DFT results

With DFT-HSE06, we obtain for Zn on Al's site next to interstitial H in alpha-Al2O3 in R-3c (charge +1, spin 1/2, about C1 symmetry, nucleus: O with 3 Al at 1.87 to 1.90 Å and 1 Zn at 2.23 Å, 2.63 Å from the atom with the most spin) an atomic p spin population ρ_p (PAW sphere) of 0.033 electrons.
Calculations on an Al_Hf-Nb_Hf pair in monoclinic HfO2 (charge +1, spin 1/2, about C1 symmetry, nucleus: O with 3 Hf at 2.03 to 2.16 Å, 2.76 Å from the atom with the most spin) with DFT-HSE06 (remark: a lower, rearranged state exists) yield an atomic p spin population ρ_p (PAW sphere) of 0.037 electrons.